formula	method	remark	log10 of the forward rate constant in s⁻¹ (200 °C, per site at unit coverages)	log10 of the forward rate constant in s⁻¹ (300 °C, per site at unit coverages)	log10 of the forward rate constant in s⁻¹ (400 °C, per site at unit coverages)	log10 of the backward rate constant in s⁻¹ (300 °C, per site at unit coverages)
the reaction Al(CH3)3F* + TaF4* → Al(CH3)2F* + Ta(CH3)F4* on Al-terminated Al3Ta(110)	harmonic transition-state theory on r2SCAN+rVV10//rev-vdW-DF2	the same calculation in rev-vdW-DF2 missed its lab check on barriers; the saddle is only one stage's, and another may be higher; DFT didn't follow the whole path	7.7	8.4	8.9	5.1